DFT results

Compound  Space group  Functional  Compression modulus [GPa]
InV3O9  P21/m  r²SCAN+U  100